Computed values

a regular Zn-O bond near the interface of amorphous SiO2 on amorphous InGaZnO4 (model 2) (0.1 Å into the amorphous SiO2 from interface 1, total charge 0, reaction: Zn-O + H2 → Zn-H + H-O) was studied in r2SCAN (remark: one path at one site in one model; may include a change elsewhere in the stack; only H's modes are counted; not checked against measurements), where its zero-point energy contribution to the forward reaction barrier for hydrogen (¹H) equals -0.007 eV, its zero-point correction to the forward migration or reaction barrier for ²H equals -0.005 eV, its zero-point energy correction to the reverse barrier for hydrogen equals -0.138 eV, its zero-point energy correction to the reverse barrier for deuterium equals -0.098 eV, its change in reaction energy due to zero-point energy, for hydrogen equals 0.132 eV and its ZPE correction to ΔE_rxn with D in place of H equals 0.093 eV.